Simulation summary

Compound & System & Theory & Remark & Result \\
\hline
bare W(110) & Mo(CO)6 adsorbed on a full inhibitor layer of 3-hexyne (bound by hexyne → C6H9* + ½ H2; 3.4 per nm²), less one molecule per cell,, 1.48 nm² cell & rev-vdW-DF2//r2SCAN+rVV10 & not checked against measurements; the adsorbed molecule has taken so much charge that it has all but reacted & molecular adsorption energy (negative if bound) -3.39 eV \\
OH-terminated amorphous Al$_{2}$O$_{3}$ (7.2 OH nm⁻²) & Al atom (bonded to 3 N, and to O of the surface) of intact adsorbed Al(NMe2)3, areal coverage of 0.90 per square nanometer & PBEsol ΔSCF on r2SCAN+rVV10 geometries & not checked against measurements; one small patch, and a learned potential made the glass; the surface is metastable, as it has a lower form; at best metastable, as a reacted form is lower; a bond of the surface opens & core-level Al 2p3/2 binding-energy shift (relative to Al bonded to 3 N in gaseous Al(NMe2)3) 0.10 eV \\
amorphous In-Zn oxide (In:Zn = 1:3) & O atom (neighbours Zn at 1.85 Å (which has 4 O), Zn at 1.86 Å (4 O), In at 2.02 Å (6 O); 3.45 Å from the defect) at an O vacancy (charge +2; the missing O was bonded to 4 Zn; nearest metals Zn at 2.4 Å, Zn at 2.5 Å, Zn at 2.6 Å, Zn at 2.6 Å and Zn at 3.3 Å) & HSE06 on r2SCAN geometries & such values missed their lab check; a learned potential made the glass; includes a lasting rearrangement of the glass & NQCC C_Q for ¹⁷O 5.22 MHz; η$_{Q}$ 0.48 \\
amorphous In-Ga-Zn-O (In:Ga:Zn = 1:3:6) & O atom (neighbours Ga at 1.82 Å (which has 4 O), Zn at 1.98 Å (4 O), Zn at 2.16 Å (4 O), Zn at 2.19 Å (5 O); 2.8 Å from the defect) at an O vacancy holding one H (charge +1; as H on metal; the missing O was bonded to 2 Ga and 2 Zn; nearest metals Ga at 1.9 Å, Zn at 2.1 Å, Zn at 2.5 Å, Ga at 3.0 Å and Zn at 3.1 Å) & r²SCAN & such values missed their lab check; a learned potential made the glass; the sign means little, as η is near 1 & NQCC C_Q for ¹⁷O -3.00 MHz; η$_{Q}$ 0.98 \\
a-Si$_{3}$N$_{4}$ with an areal density of 4.3 per nm² for NH$_{2}$ and 4.3 per nm² for NH & bis(ethylcyclopentadienyl)ruthenium adsorbed on a full inhibitor layer of hexafluoroacetylacetone (enol) (bound by Hhfac + NH2* → C5HO2F6* + NH3; 1.7 per nm²), A = 1.16 nm² per cell & r2SCAN+rVV10 & one patch of a glass that a learned potential made; the slab has a lower form & shortest H–F distance between the molecule and an inhibitor (H in the molecule, F in the inhibitor) 2.38 Å; height of the precursor's Ru relative to the undisturbed layer's topmost non-H atom 1.1 Å; net Bader charge on the adsorbed molecule 0.05 e \\
aqueous cleavage of the Zn-O bond of Zn(OH)(H2O)2-OGa(OH)2(H2O) (a cluster model of an oxide of In, Ga, Zn or Sn, such as IGZO or ITO) by water & 3 extra explicit H2O, pure water, hydrolysis reaction & ωB97M-V/SMD//B3LYP-D4 & this method missed its lab check; the metal has fewer neighbors than in many solids, so may react far more easily than its film; the metal may hold too few waters; ωB97M-V's barriers on metals are below measured ones; forms with a further bridge, which can be much lower, were left out & Gibbs energy of activation at 25 °C taken as the largest increase from the reactants or any preceding minimum 29.4 kJ mol⁻¹; per-bond log10 TST rate (rate in s⁻¹) in water alone at T = 25 °C 7.6 \\
bare Ru(0001) substrate & ordered monolayer of the carboxylic acid C13H26O2 (R-COOH → RCOO* + ½ H2, R = dodecyl) & r2SCAN+rVV10 on rev-vdW-DF2 geometries & this kind of calculation missed its lab check & surface density that minimises the energy per adsorbed molecule (3.97, 4.54 and 5.29 compared) 4.54 molecules/nm² \\
gas-phase reaction Hf(MeCp)2(CH3)2 + SiH3NHSiH3 → Hf(N(SiH3)2)(MeCp)(CH3)2 + MeCpH & second reactant: a molecular model of an imide bridge; surface modeled: silicon nitride; MeCpH: 1-methylcyclopentadiene & PW6B95-D3(BJ)//ωB97X-D3(BJ) & not checked against measurements & 298 K reaction enthalpy 66.7 kJ mol⁻¹ \\